Calculated properties

We ran EAM (force field) on Ti4PtAg (P4/mmm, #123) (remark: doubtful: it relaxed to a cell whose proportions differ from the given one's by over 8%) and found that its polycrystalline shear modulus in the Voigt-Reuss-Hill approximation is 30.12 GPa, its VRH Young's modulus is 82.72 GPa, its elastic tensor component C11 is 162.8 GPa, its elastic tensor component C12 is 60.78 GPa, its elastic tensor component C13 is 100.0 GPa and its elastic tensor component C33 is 129.7 GPa.

When Pd2AuZn6 (P-62m, #189) is calculated with MACE-MPA-0 (machine-learned potential), the polycrystalline shear modulus in the Voigt-Reuss-Hill approximation is 22.35 GPa, the VRH Young's modulus is 62.44 GPa, the elastic tensor component C11 is 151.0 GPa, the elastic tensor component C12 is 111.8 GPa, the elastic tensor component C13 is 68.92 GPa and the elastic tensor component C33 is 124.5 GPa.

We ran PET-OMat-S (machine-learned potential) on SrRuZn (P-6m2, #187) and found that its polycrystalline shear modulus in the Voigt-Reuss-Hill approximation is 21.51 GPa, its VRH Young's modulus is 57.29 GPa, its elastic tensor component C11 is 106.7 GPa, its elastic tensor component C12 is 69.74 GPa, its elastic tensor component C13 is 37.04 GPa and its elastic tensor component C33 is 56.93 GPa.

When TaV3O10 (P1, #1) is calculated with PET-OMat-S+D3(BJ) (machine-learned potential), the polycrystalline shear modulus in the Voigt-Reuss-Hill approximation is 67.92 GPa, the VRH Young's modulus is 170.6 GPa, the Γ-point frequency of the computational cell's topmost phonon branch is 924.6 1/cm, the excess enthalpy over a mechanical mixture of C2/c Ta2O5 and C2/c V2O5 is 7.065 meV per atom, the ν (Hill average) is 0.256 and the polycrystalline longitudinal sound velocity is 6.203 km/s.

When Ga2Si2O7 (Fd-3m, #227) is calculated with DFT-PBEsol, the polycrystalline shear modulus in the Voigt-Reuss-Hill approximation is 69.29 GPa, the VRH Young's modulus is 190.8 GPa, the elastic tensor component C11 is 519.1 GPa, the elastic tensor component C12 is 129.0 GPa and the elastic tensor component C44 is 28.58 GPa.

We ran Stillinger-Weber (force field) on HgZn5Se6 (C222, #21) and found that its polycrystalline shear modulus in the Voigt-Reuss-Hill approximation is 26.88 GPa, its VRH Young's modulus is 70.93 GPa, its ν (Hill average) is 0.319, its polycrystalline longitudinal sound velocity is 4.152 km/s, its polycrystalline shear wave velocity is 2.139 km/s and its Debye temperature derived from elastic moduli is 248.7 K.

We ran DFT-PBEsol on Mg3NF3 (Pm-3m, #221) and found that its polycrystalline shear modulus in the Voigt-Reuss-Hill approximation is 87.03 GPa, its VRH Young's modulus is 208.7 GPa, its elastic tensor component C11 is 227.3 GPa, its elastic tensor component C12 is 59.51 GPa and its elastic tensor component C44 is 89.19 GPa.

When TaCuCo4 (F-43m, #216) is calculated with PET-OMat-S (machine-learned potential), the polycrystalline shear modulus in the Voigt-Reuss-Hill approximation is 78.50 GPa, the VRH Young's modulus is 207.1 GPa, the elastic tensor component C11 is 281.6 GPa, the elastic tensor component C12 is 145.4 GPa, the elastic tensor component C44 is 86.32 GPa and the ν (Hill average) is 0.319.

We ran DFT-PBEsol on SrSnO3 (strontium stannate) (Cmcm, #63) and found that its polycrystalline shear modulus in the Voigt-Reuss-Hill approximation is 73.95 GPa, its VRH Young's modulus is 187.8 GPa, its ν (Hill average) is 0.270, its polycrystalline longitudinal sound velocity is 6.060 km/s and its polycrystalline shear wave velocity is 3.402 km/s.

When ScMn2Si2 (I4/mmm) is calculated with MACE-MPA-0 (machine-learned potential), the polycrystalline shear modulus in the Voigt-Reuss-Hill approximation is 70.41 GPa, the VRH Young's modulus is 175.1 GPa, the elastic tensor component C11 is 162.8 GPa, the elastic tensor component C12 is 86.82 GPa, the elastic tensor component C13 is 71.64 GPa and the elastic tensor component C33 is 248.5 GPa.

When NiSn2 (Fm-3m, #225) is calculated with HISS, the polycrystalline shear modulus in the Voigt-Reuss-Hill approximation is 40.19 GPa, the VRH Young's modulus is 106.5 GPa, the elastic tensor component C11 is 168.2 GPa, the elastic tensor component C12 is 67.92 GPa, the elastic tensor component C44 is 34.65 GPa and the ν (Hill average) is 0.325.

We ran SevenNet-0 (machine-learned potential) on YIn2ScO6 (P1) and found that its polycrystalline shear modulus in the Voigt-Reuss-Hill approximation is 53.84 GPa, its VRH Young's modulus is 143.6 GPa, its ν (Hill average) is 0.334, its polycrystalline longitudinal sound velocity is 6.235 km/s, its polycrystalline shear wave velocity is 3.114 km/s and its Debye temperature derived from elastic moduli is 434.2 K.

When TiTa2Mo5 (I4/mmm, #139) is calculated with EAM (force field), the polycrystalline shear modulus in the Voigt-Reuss-Hill approximation is 96.29 GPa, the VRH Young's modulus is 252.6 GPa, the elastic tensor component C11 is 343.8 GPa, the elastic tensor component C12 is 164.6 GPa, the elastic tensor component C13 is 166.5 GPa and the elastic tensor component C33 is 328.5 GPa.

We ran DFT-PBEsol on HfNH (F-43m, #216) and found that its polycrystalline shear modulus in the Voigt-Reuss-Hill approximation is 110.3 GPa, its VRH Young's modulus is 283.4 GPa, its elastic tensor component C11 is 388.4 GPa, its elastic tensor component C12 is 134.1 GPa and its elastic tensor component C44 is 100.3 GPa.

When InAl2GaAs2Sb2 (Pm, #6) is calculated with DFT-PBEsol, the polycrystalline shear modulus in the Voigt-Reuss-Hill approximation is 29.22 GPa, the VRH Young's modulus is 74.82 GPa, the Γ-point frequency of the computational cell's topmost phonon branch is 350.1 1/cm, the excess enthalpy over a mechanical mixture of Pm InGa3As2Sb2 and Pm InAl3As2Sb2 is 3.419 meV per atom, the ν (Hill average) is 0.280 and the Vickers hardness HV from an empirical formula is 4.412 GPa.

We ran PET-OMat-S (machine-learned potential) on FeIrRh3 (Cm, #8) (remark: not the ground state) and found that its polycrystalline shear modulus in the Voigt-Reuss-Hill approximation is 164.7 GPa, its VRH Young's modulus is 393.9 GPa, its Γ-point frequency of the computational cell's topmost phonon branch is 227.4 1/cm, its excess enthalpy over a mechanical mixture of I4/m FeIr4 and I4/m FeRh4 is -10.30 meV per atom, its ν (Hill average) is 0.196 and its polycrystalline longitudinal sound velocity is 5.626 km/s.

When Cs2CdZnF6 (Fm-3m, #225) is calculated with DFT-PBEsol, the polycrystalline shear modulus in the Voigt-Reuss-Hill approximation is 30.74 GPa, the VRH Young's modulus is 80.35 GPa, the elastic tensor component C11 is 111.2 GPa, the elastic tensor component C12 is 48.48 GPa, the elastic tensor component C44 is 30.32 GPa and the Γ-point frequency of the computational cell's topmost phonon branch is 447.0 1/cm.

We ran PET-OMat-S+D3(BJ) (machine-learned potential) on CrP2 (chromium diphosphide) (P-6m2, #187) and found that its polycrystalline shear modulus in the Voigt-Reuss-Hill approximation is 75.68 GPa, its VRH Young's modulus is 191.5 GPa, its elastic tensor component C11 is 157.6 GPa, its elastic tensor component C12 is 79.33 GPa, its elastic tensor component C13 is 105.0 GPa and its elastic tensor component C33 is 492.2 GPa.

We ran PET-OMAD-S (machine-learned potential) on CaMoO4 (calcium molybdate) (I41/amd, #141) and found that its polycrystalline shear modulus in the Voigt-Reuss-Hill approximation is 28.28 GPa, its VRH Young's modulus is 75.39 GPa, its elastic tensor component C11 is 145.1 GPa, its elastic tensor component C12 is 29.93 GPa, its elastic tensor component C13 is 44.87 GPa and its elastic tensor component C33 is 149.2 GPa. Measurements on CaMoO4 (I41/a) find a Young's modulus of 103 GPa. Measurements on CaMoO4 (tetragonal, I41/a) find a shear modulus of 40 GPa (single crystal, 298 K, Hill average of single-crystal constants, adiabatic, ultrasonic pulse).

We ran PET-OMat-S (machine-learned potential) on MgAl2Te4 (I-4, #82) and found that its polycrystalline shear modulus in the Voigt-Reuss-Hill approximation is 15.70 GPa, its VRH Young's modulus is 39.13 GPa, its elastic tensor component C11 is 38.42 GPa, its elastic tensor component C12 is 15.76 GPa, its elastic tensor component C13 is 20.97 GPa and its elastic tensor component C33 is 40.12 GPa.

When Ba6BiSb2Br3 (C2/m) is calculated with DFT-PBEsol, the polycrystalline shear modulus in the Voigt-Reuss-Hill approximation is 12.82 GPa, the VRH Young's modulus is 32.30 GPa, the Γ-point frequency of the computational cell's topmost phonon branch is 115.6 1/cm, the excess enthalpy over a mechanical mixture of R-3m Ba2SbBr and R-3m Ba2BiBr is 0.290 meV per atom, the ν (Hill average) is 0.260 and the polycrystalline longitudinal sound velocity is 2.770 km/s.

When TiSn2C3 (P63mc) is calculated with PET-MAD-S 1.6+D3(BJ) (machine-learned potential), the polycrystalline shear modulus in the Voigt-Reuss-Hill approximation is 70.88 GPa, the VRH Young's modulus is 183.4 GPa, the elastic tensor component C11 is 263.3 GPa, the elastic tensor component C12 is 111.2 GPa, the elastic tensor component C13 is 79.99 GPa and the elastic tensor component C33 is 265.5 GPa.

When Ga5PAs3Sb (Imm2, #44) is calculated with PET-OMAD-S (machine-learned potential), the polycrystalline shear modulus in the Voigt-Reuss-Hill approximation is 35.92 GPa, the VRH Young's modulus is 90.57 GPa, the ν (Hill average) is 0.261, the Vickers hardness HV from an empirical formula is 5.424 GPa, the polycrystalline longitudinal sound velocity is 4.623 km/s and the polycrystalline shear wave velocity is 2.630 km/s.

When ZnAlBiS (R3m, #160) is calculated with PET-OMAD-S (machine-learned potential), the polycrystalline shear modulus in the Voigt-Reuss-Hill approximation is 21.57 GPa, the VRH Young's modulus is 56.37 GPa, the elastic tensor component C11 is 77.25 GPa, the elastic tensor component C12 is 35.63 GPa, the elastic tensor component C13 is 27.55 GPa and the elastic tensor component C33 is 102.5 GPa.